Relaxed structures from a DFT study of interstitial N in GaAs (F-43m)

They can include metastable forms, forms that only their symmetry keeps from distorting, and reference structures, such as a clean host or a free molecule. Many lattices were held, and may come from another functional. Learned potentials proposed many of the starting structures, and made any amorphous part.

A supercell with the defect (32 As, 32 Ga and 1 N atoms, net moment 1 μB), relaxed in r2SCAN:
65
Lattice="0 0 -11.3358 11.3362 0 0 0 -11.3362 0" pbc="T T T"
Ga 8.498 -8.484 -11.322
Ga 5.688 -5.743 -11.31
Ga 8.432 -2.884 -11.288
Ga 5.7 -0.003 -11.333
Ga 3.06 -2.976 -11.193
As 1.35 -10.064 -10.055
As 7.091 -9.908 -9.906
As 4.21 -7.121 -9.92
As 9.94 -7.091 -9.913
As 7.048 -4.304 -9.867
As 1.417 -4.248 -9.922
As 9.829 -1.461 -9.872
As 4.35 -1.424 -9.843
Ga 0.03 -8.56 -8.562
Ga 8.491 -11.329 -8.481
Ga 5.65 -8.503 -8.503
Ga 2.821 -5.676 -8.495
Ga 8.522 -5.689 -8.482
Ga 11.335 -2.822 -8.502
Ga 2.81 -0.012 -8.546
Ga 5.691 -2.86 -8.426
As 4.218 -9.922 -7.112
As 9.933 -9.912 -7.098
As 1.395 -7.081 -7.089
As 7.071 -7.086 -7.084
As 9.939 -4.257 -7.079
As 1.42 -1.417 -7.086
As 7.11 -1.417 -7.081
As 4.211 -4.25 -7.05
Ga 5.693 -11.318 -5.732
Ga 2.823 -8.485 -5.684
Ga 8.52 -8.483 -5.687
Ga 5.65 -5.667 -5.667
Ga 8.498 -2.848 -5.686
Ga 11.334 -0.002 -5.683
Ga 0.029 -5.607 -5.612
Ga 2.802 -2.818 -5.619
As 1.409 -9.908 -4.263
As 7.057 -9.874 -4.296
As 9.934 -7.073 -4.259
As 7.09 -4.264 -4.263
As 4.339 -1.415 -4.314
As 9.848 -1.374 -4.305
As 4.219 -7.059 -4.248
As 1.351 -4.116 -4.108
Ga 3.048 -11.181 -2.99
Ga 8.45 -11.292 -2.879
Ga 5.694 -8.438 -2.851
Ga -0.001 -8.487 -2.833
Ga 8.491 -5.688 -2.841
Ga 2.81 -5.626 -2.823
Ga 5.699 -2.836 -2.831
Ga 11.075 -2.698 -2.693
As 9.847 -9.864 -1.462
As 4.341 -9.857 -1.42
As 1.42 -7.084 -1.417
As 7.109 -7.087 -1.417
As 4.347 -4.325 -1.411
As 9.831 -4.298 -1.375
N 0.336 -1.445 -1.391
As 2.126 -1.393 -1.399
As 7.105 -1.417 -1.417
Ga 11.069 -0.143 -0.138
Ga 2.802 -8.553 -0.017
Ga 11.334 -5.668 -0.011

A supercell with the defect (32 As, 32 Ga and 1 N atoms, net moment 1 μB), relaxed in HSE06:
65
Lattice="0 0 -11.3358 11.3362 0 0 0 -11.3362 0" pbc="T T T"
Ga 8.498 -8.486 -11.323
Ga 5.687 -5.744 -11.312
Ga 8.429 -2.885 -11.289
Ga 5.7 -0.003 -11.334
Ga 3.066 -2.982 -11.187
As 1.344 -10.067 -10.059
As 7.09 -9.908 -9.907
As 4.209 -7.122 -9.922
As 9.939 -7.092 -9.913
As 7.045 -4.304 -9.868
As 1.417 -4.248 -9.922
As 9.827 -1.463 -9.872
As 4.35 -1.424 -9.842
Ga 0.031 -8.56 -8.561
Ga 8.491 -11.329 -8.482
Ga 5.65 -8.503 -8.503
Ga 2.823 -5.675 -8.496
Ga 8.522 -5.687 -8.483
Ga 11.334 -2.824 -8.502
Ga 2.808 -0.01 -8.548
Ga 5.691 -2.859 -8.423
As 4.217 -9.922 -7.114
As 9.932 -9.912 -7.097
As 1.396 -7.08 -7.091
As 7.071 -7.085 -7.085
As 9.938 -4.256 -7.079
As 4.21 -4.25 -7.05
As 1.419 -1.416 -7.088
As 7.111 -1.417 -7.079
Ga 5.691 -11.32 -5.732
Ga 2.825 -8.485 -5.686
Ga 8.518 -8.485 -5.687
Ga 5.651 -5.667 -5.667
Ga 8.5 -2.847 -5.682
Ga 11.334 -0.003 -5.681
Ga 0.029 -5.61 -5.612
Ga 2.797 -2.821 -5.62
As 1.409 -9.906 -4.265
As 7.053 -9.875 -4.296
As 9.932 -7.074 -4.26
As 7.089 -4.263 -4.263
As 4.336 -1.418 -4.316
As 9.85 -1.374 -4.3
As 4.218 -7.058 -4.249
As 1.346 -4.113 -4.106
Ga 3.053 -11.175 -2.996
Ga 8.448 -11.291 -2.881
Ga 5.694 -8.436 -2.851
Ga 11.334 -8.488 -2.832
Ga 8.493 -5.686 -2.842
Ga 2.807 -5.625 -2.826
Ga 5.698 -2.836 -2.832
Ga 11.082 -2.687 -2.68
As 9.846 -9.867 -1.462
As 4.34 -9.855 -1.419
As 1.419 -7.084 -1.417
As 7.111 -7.086 -1.417
As 4.345 -4.325 -1.414
As 9.832 -4.296 -1.375
N 0.354 -1.446 -1.384
As 2.14 -1.389 -1.395
As 7.104 -1.417 -1.418
Ga 11.07 -0.152 -0.145
Ga 2.797 -8.554 -0.015
Ga 11.334 -5.669 -0.01

A supercell with the defect (32 As, 32 Ga and 1 N atoms, net moment 1 μB), relaxed in PBEsol:
65
Lattice="0 0 -11.3358 11.3362 0 0 0 -11.3362 0" pbc="T T T"
Ga 8.495 -8.477 -11.321
Ga 5.66 -5.734 -11.311
Ga 8.427 -2.891 -11.291
Ga 5.706 -0.006 -11.332
Ga 3.063 -2.958 -11.2
As 1.338 -10.087 -10.074
As 7.095 -9.909 -9.906
As 4.199 -7.131 -9.926
As 9.946 -7.095 -9.912
As 7.042 -4.311 -9.87
As 1.426 -4.244 -9.931
As 9.814 -1.473 -9.86
As 4.376 -1.435 -9.833
Ga 0.044 -8.565 -8.564
Ga 2.818 -0.016 -8.563
Ga 8.487 -11.328 -8.469
Ga 5.652 -8.503 -8.507
Ga 2.823 -5.675 -8.502
Ga 8.524 -5.693 -8.489
Ga 0.007 -2.828 -8.506
Ga 5.707 -2.868 -8.411
As 4.212 -9.921 -7.121
As 9.938 -9.908 -7.099
As 1.393 -7.073 -7.092
As 7.071 -7.086 -7.089
As 4.217 -4.259 -7.052
As 9.937 -4.257 -7.087
As 1.427 -1.417 -7.096
As 7.107 -1.412 -7.062
Ga 5.671 -11.318 -5.723
Ga 2.824 -8.483 -5.691
Ga 8.517 -8.489 -5.691
Ga 5.655 -5.671 -5.665
Ga 8.508 -2.847 -5.682
Ga 0.002 -0.004 -5.689
Ga 0.02 -5.61 -5.615
Ga 2.795 -2.833 -5.632
As 1.413 -9.908 -4.271
As 7.053 -9.879 -4.299
As 9.927 -7.078 -4.262
As 7.099 -4.267 -4.266
As 4.322 -1.435 -4.309
As 9.865 -1.38 -4.303
As 4.224 -7.066 -4.25
As 1.347 -4.123 -4.116
Ga 3.04 -11.191 -2.987
Ga 8.456 -11.297 -2.89
Ga 0.006 -8.487 -2.841
Ga 5.703 -8.44 -2.848
Ga 8.498 -5.688 -2.836
Ga 2.805 -5.635 -2.837
Ga 5.71 -2.835 -2.838
Ga 11.111 -2.703 -2.693
As 9.84 -9.855 -1.474
As 4.347 -9.861 -1.423
As 1.421 -7.086 -1.418
As 7.099 -7.073 -1.413
As 4.33 -4.311 -1.437
As 9.839 -4.293 -1.378
N 0.337 -1.465 -1.386
As 7.112 -1.417 -1.421
As 2.117 -1.2 -1.209
Ga 11.024 -0.166 -0.155
Ga 2.795 -8.57 -0.024
Ga 0 -5.667 -0.011

A supercell with the defect (32 As, 32 Ga and 1 N atoms, net moment 1 μB), relaxed in RPBE:
65
Lattice="0 0 -11.3358 11.3362 0 0 0 -11.3362 0" pbc="T T T"
Ga 8.499 -8.48 -11.316
Ga 5.665 -5.745 -11.307
Ga 8.425 -2.893 -11.289
Ga 3.079 -2.97 -11.19
As 1.336 -10.089 -10.074
As 7.087 -9.906 -9.907
As 4.19 -7.131 -9.926
As 9.953 -7.095 -9.913
As 7.042 -4.314 -9.867
As 1.416 -4.237 -9.939
As 9.806 -1.47 -9.853
As 4.382 -1.435 -9.826
Ga 0.05 -8.566 -8.566
Ga 2.817 -0.015 -8.565
Ga 8.478 -11.322 -8.468
Ga 5.647 -8.498 -8.506
Ga 2.811 -5.669 -8.51
Ga 8.531 -5.692 -8.49
Ga 0.005 -2.821 -8.507
Ga 5.711 -2.871 -8.401
As 4.208 -9.919 -7.122
As 9.937 -9.905 -7.103
As 1.39 -7.072 -7.093
As 7.073 -7.083 -7.092
As 4.206 -4.259 -7.056
As 9.943 -4.256 -7.085
As 1.429 -1.415 -7.096
As 7.109 -1.412 -7.054
Ga 5.666 -11.316 -5.725
Ga 2.82 -8.481 -5.693
Ga 8.518 -8.484 -5.694
Ga 5.652 -5.669 -5.671
Ga 8.512 -2.85 -5.678
Ga -0.001 -0.002 -5.695
Ga 0.026 -5.608 -5.612
Ga 2.792 -2.832 -5.631
As 1.402 -9.902 -4.275
As 7.049 -9.873 -4.305
As 4.222 -7.064 -4.254
As 9.929 -7.075 -4.263
As 7.093 -4.265 -4.266
As 4.322 -1.437 -4.31
As 9.868 -1.376 -4.302
As 1.347 -4.119 -4.112
Ga 3.032 -11.185 -3.004
Ga 8.452 -11.291 -2.894
Ga 5.702 -8.435 -2.851
Ga 0.006 -8.482 -2.836
Ga 8.492 -5.689 -2.843
Ga 2.808 -5.631 -2.84
Ga 5.708 -2.832 -2.833
Ga 11.114 -2.705 -2.694
As 9.843 -9.856 -1.473
As 4.346 -9.864 -1.431
As 1.43 -7.086 -1.419
As 7.106 -7.079 -1.411
As 4.339 -4.32 -1.434
As 9.835 -4.296 -1.382
As 7.115 -1.414 -1.421
N 0.347 -1.501 -1.34
As 2.137 -1.223 -1.226
Ga 11.029 -0.158 -0.14
Ga 2.796 -8.577 -0.025
Ga 0 -5.668 -0.02
Ga 5.702 -0.006 0
